With hybrid DFT (HSE06), we obtain for Pt5Bi8I3 in C2/m (r2SCAN structure, axes b < c < a) (remark: without dispersion, so weakly bound layers or chains may lie too far apart) a mean Fermi velocity of 5.76 ×10⁵ m/s. With r2SCAN + SOC, we obtain for AuLaSn in P63mc, hexagonal (at the r2SCAN equilibrium geometry) (remark: its Fermi surface is small, so slight doping could change this greatly) a mean Fermi velocity of 3.71 ×10⁵ m/s. With hybrid DFT (HSE06), we obtain for KHg2-type Al2Sr (crystal structure from r2SCAN, cell edges a, c, b in order of increasing length) a mean Fermi velocity of 7.19 ×10⁵ m/s. With LAK, we obtain for Nb3Ir in Pm-3n (r2SCAN structure) a mean Fermi velocity of 5.51 ×10⁵ m/s. With DFT (r2SCAN), we obtain for Ni4Sc3Si4 in Immm, orthorhombic (relaxed using the r2SCAN functional, a the shortest axis and c the longest) a mean Fermi velocity of 3.48 ×10⁵ m/s. With r2SCAN + SOC, we obtain for NiP2Ta in Pnma, orthorhombic (r²SCAN geometry, b < a < c setting) a mean Fermi velocity of 4.18 ×10⁵ m/s. Calculations on ZrNiH3 in Cmcm (r2SCAN structure, axes a < c < b) with DFT (r2SCAN) yield a mean Fermi velocity of 4.65 ×10⁵ m/s. With DFT-PBEsol, we obtain for Rh2Al9 in P21/c (r2SCAN structure, axes a < b < c) a mean Fermi velocity of 6.02 ×10⁵ m/s. Calculations on MnP-type palladium monogermanide in Pnma, orthorhombic (r²SCAN geometry, b < a < c setting) with hybrid DFT (HSE06) yield a mean Fermi velocity of 9.71 ×10⁵ m/s. With DFT-PBEsol, we obtain for GeOsSc in P-62m, hexagonal (at the r2SCAN equilibrium geometry) a mean Fermi velocity of 3.95 ×10⁵ m/s. With LAK, we obtain for CaCu in P21/m (r2SCAN structure, axes b < a < c) a mean Fermi velocity of 5.64 ×10⁵ m/s. With r2SCAN + SOC, we obtain for Pd2B in Pnnm (r2SCAN structure, axes c < a < b) a mean Fermi velocity of 8.21 ×10⁵ m/s.